{"formula": "cubic CN₃Ti₄", "sg": "Pm-3m", "case": "dilute Te solute", "xc": "r²SCAN", "remark": "it replaces N", "ΔH_sol at saturation [eV]": 7.46, "volume change [Å³ per solute atom]": 22.9}
{"formula": "AgPb4O4Cl", "sg": "P4/n", "xc": "r2SCAN+rVV10", "computed monolayer band gap [eV]": 3.15, "computed Eg,dir (monolayer) [eV]": 3.21, "computed energy gap of an isolated layer including spin–orbit effects [eV]": 3.04}